Simulation summary

Compound; Space group; Theory; Result
Rb3PbMg2Cl9; P-3m1; r2SCAN+rVV10 shifted to the HSE06 gap; "energy at which direct absorption first reaches 1 per micrometre 5.34 eV; theoretical excess of the optical onset over the energy gap 0.35 eV; energy at which direct absorption first reaches 10 per micrometre 5.36 eV; α_dir(589 nm) 0.00 per μm; maximum theoretical PV efficiency for a 0.5-micrometer-thick absorber (direct absorption only) 0.0 %"
Pr3AsS5Cl2; No. 9; r2SCAN meta-GGA; "n(Cl 3p) per atom summed over filled states 5.5; DOS-weighted average of E − E_VBM over occupied Cl 3p states -2.72 eV"